{"compound": "bare Si0.5Ge0.5(100), with buckled dimers (p(2×2)) versus amorphous SiO2 with 4.1 OH per nm²", "system": "initial uptake of BCl3 with no inhibitor, precursor at 10 Pa", "method": "transition-state theory on optB88-vdW//r²SCAN+rVV10 (no better than guessing on published processes)", "remark": "r2SCAN+rVV10 missed its lab check on sticking probabilities; first steps on ideal surfaces, not a film's selectivity; one patch of a glass that a learned potential made; the limits are for a further step that takes 1 s or no time; the slab has a lower form; this approach missed its lab check on selectivity; uptake on bare SiGe may be too high", "lower limit of the log10 uptake rate ratio (bare SiGe to SiO2) at 400 °C": -2.9, "lower limit of the log10 uptake rate ratio (bare SiGe to SiO2) at 500 °C": -4.0, "lower limit of the log10 uptake rate ratio (bare SiGe to SiO2) at 600 °C": -4.9, "upper limit of log10 uptake-rate selectivity for bare SiGe over SiO2 at 400 °C": 0.8, "upper limit of log10 uptake-rate selectivity for bare SiGe over SiO2 at 500 °C": 1.2, "upper limit of log10 uptake-rate selectivity for bare SiGe over SiO2 at 600 °C": 1.5}